First-principles data

* rhombohedral sodium cadmium bromide NaCdBr3 (space group R-3, no. 148): PBEsol a-axis lattice constant 7.110 Å, cell parameter along the c axis 19.66 Å, ρ 4.344 g/cm³, nearest-neighbor distance averaged over all atoms 2.774 Å
* tetragonal intermetallic CaMgNiGa2 (space group P4/mmm, no. 123): r²SCAN cell volume per atom 19.8 A^3/atom
* MgSnP2O8 (space group C2/m), +0.5% biaxial strain in the (010) plane: HSE06 calculated bandgap 4.91 eV
* OsS2Br12 (space group C2/m): rMS-RPBEl largest local magnetic moment (spin contribution) 1.421 μB